According to MACE-MPA-0 (machine-learned potential), TiNH in F-43m has a volume per atom of 8.1 Å³/atom.
According to DFT (PBEsol), Zn2Ir3La in P6/mmm has a volume per atom of 17.1 Å³/atom.
At the PET-OMat-S (machine-learned potential) level, CdAs2 in I4_122 (-1.5% strain applied along the [110] axis) shows a volume per atom of 26.4 Å³/atom.
At the DFT (PBEsol) level, CuAgZr4 in P4/mmm shows a volume per atom of 19.6 Å³/atom.
According to rMS-RPBEl, ordered RbLiCdSe0.5S1.5 in C2 has a volume per atom of 27.0 Å³/atom.
At the PET-MAD-S 1.6+D3(BJ) (machine-learned potential) level, Ti2HfS6 in P-31m (-0.5% (0001) biaxial strain) shows a volume per atom of 19.9 Å³/atom.
According to r2SCAN meta-GGA, Si4As7N in R3 has a volume per atom of 17.0 Å³/atom.
According to HSE06 hybrid DFT, CsLaTe2 in R3m (+1.2% uniaxial strain along [11-20]) has a volume per atom of 44.0 Å³/atom.
According to r2SCAN+D4, Zn3Be2Se4Te in R3m (-1% (11-20) biaxial strain) has a volume per atom of 21.1 Å³/atom.
According to r2SCAN+D3(BJ)-ATM+SOC, Bi2ZnSr2 in Cmc2_1 has a volume per atom of 33.4 Å³/atom.
At the DFT-LDA level, HfSnK2Se4 in P2/m shows a volume per atom of 26.3 Å³/atom.
According to HSE12s+SOC, Ba2CoAgC in P4/mmm (at 6 GPa) (remark: doubtful: the cells may be in different spin or electronic states, so their differences needn't come from the stated change) has a volume per atom of 22.7 Å³/atom.
According to r2SCAN meta-GGA, Ta2NbRu6Pt3 in C2/m (at 4 GPa) has a volume per atom of 14.6 Å³/atom.
At the DFT-LDA level, AuInO2 in P6_3/mmc shows a volume per atom of 14.2 Å³/atom.
At the BLYP level, InIr2Ti in I4/mmm shows a volume per atom of 16.8 Å³/atom.
According to r2SCAN meta-GGA, La6MnZnN2 in I4/mmm (-1.2% biaxial strain in the (110) plane) (remark: doubtful) has a volume per atom of 24.7 Å³/atom.
At the r2SCAN+SOC level, BeCaBaSb2 in Cmc2_1 (pressure: 1 GPa) shows a volume per atom of 29.4 Å³/atom.
At the rVV10 level, Mo2SnWS8 in P-6m2 shows a volume per atom of 19.6 Å³/atom.
According to r2SCAN-L, Fe2BaPAs in Fmm2 has a volume per atom of 18.7 Å³/atom.
At the r2SCAN meta-GGA level, GaCd2CuTe4 in I-42m shows a volume per atom of 31.1 Å³/atom.
At the r2SCAN meta-GGA level, Cd3BeTe4 in P-43m shows a volume per atom of 31.7 Å³/atom.
At the PET-MAD-S 1.6 (machine-learned potential) level, TlLiNa2I4 in Cmmm (-0.5% (010) biaxial strain) shows a volume per atom of 33.8 Å³/atom.
At the r2SCAN meta-GGA level, Ga7N3Sb4 in R3 shows a volume per atom of 19.6 Å³/atom.
At the GAM level, Al2PSb in P3m1 shows a volume per atom of 25.2 Å³/atom.
At the HSE06 hybrid DFT level, AlInSe3 in Cc shows a volume per atom of 28.0 Å³/atom.
According to r2SCAN meta-GGA, La2SbSe in C2/m has a volume per atom of 32.0 Å³/atom.
According to DFT-LDA, PbCd2SSeTe in I4mm has a volume per atom of 24.0 Å³/atom.
According to r2SCAN+D4, Al4CN2O in I-42m has a volume per atom of 10.7 Å³/atom.
At the r2SCAN meta-GGA level, PbHf2 in Cmcm shows a volume per atom of 22.4 Å³/atom.
According to r2SCAN meta-GGA, MgLu3Y2 in P4/mmm has a volume per atom of 29.6 Å³/atom.
At the vdW-DF2 level, Zn2PdTa3 in P4/mmm shows a volume per atom of 17.6 Å³/atom.
At the SOGGA level, In3Zn2Sn in P4/mmm shows a volume per atom of 21.6 Å³/atom.